| compound | symmetry | case | theory | remark | result |
|---|---|---|---|---|---|
| sinoite (Si₂N₂O) | - | Ni_Si, ground-state configuration in each charge state | DD-r2SCAN | the spin is unsure; not checked against measurements | transition level ε(-/0) measured from the VBM 1.94 eV; ∂(ε(0/-1) − E_VBM)/∂P 13 meV/GPa; shift per unit pressure of the (0/-1) trap depth measured from the conduction band edge, E_C − E_T 51 meV/GPa |
| w-AlN | - | Hg_Al, overall spin moment 1 μB when the defect charge is 0, 0 μB when it is -1 | HISS | this method missed its lab check | transition level ε(-/0) measured from the VBM 1.59 eV; transition level ε(-/0) measured down from the CBM 5.03 eV |
| B-Ta2O5 | C2/c | Re on Ta's site | r2SCAN with HSE06 band edges | spin-orbit coupling matters here, and is left out; less sure for a partly filled d or f shell; the host's gap is unsure | transition level ε(+/2+) measured from the VBM 2.44 eV; transition level ε(+/2+) measured down from the CBM 2.30 eV |
| ZrO₂ | #29 | Mo_Zr | DD-RSH-CAM | less sure for a partly filled d or f shell; a charge may not be stable | transition level ε(+/2+) measured from the VBM 2.91 eV; transition level ε(+/2+) measured down from the CBM 3.56 eV; transition level ε(0/+) measured from the VBM 2.98 eV; transition level ε(0/+) measured down from the CBM 3.49 eV |
| freestanding 2H-WSe₂ (monolayer, 2% biaxial tensile strain) with one adsorbed W atom | - | - | rev-vdW-DF2 | the same atoms are lower as another defect; such values missed their lab check | transition level ε(0/+) measured from the VBM 0.16 eV; transition level ε(0/+) measured down from the CBM 1.20 eV; ε(+1/0) − E_vac -5.24 eV; transition level ε(-/0) measured from the VBM 1.27 eV; transition level ε(-/0) measured down from the CBM 0.10 eV; ε(0/-1) − E_vac -4.14 eV |
| ferroelectric orthorhombic HfO₂ | - | Si_Hf, ground-state configuration in each charge state | r²SCAN | not checked against measurements | transition level ε(0/+) measured from the VBM 0.28 eV; ∂(ε(+1/0) − E_VBM)/∂P -2 meV/GPa; shift per unit pressure of the (+1/0) trap depth measured from the conduction band edge, E_C − E_T 14 meV/GPa |
| P-for-Se substitution in a suspended 2H Janus WSSe monolayer | - | - | r2SCAN+rVV10 + spin-orbit coupling | a carrier spreads over the cell; such values missed their lab check | transition level ε(-/0) measured from the VBM 0.37 eV; transition level ε(-/0) measured down from the CBM 1.21 eV; ε(0/-1) − E_vac -5.05 eV |
| N on O's site in amorphous In-Ga oxide (In:Ga = 1:2) | - | at an O site originally bonded to Ga at 1.89 Å, Ga at 2.10 Å, In at 2.21 Å, In at 2.24 Å | HSE06 | a learned potential made the glass; not checked against measurements, and a related check on crystals missed; one site in one model | transition level ε(-/+) measured from the VBM 1.93 eV |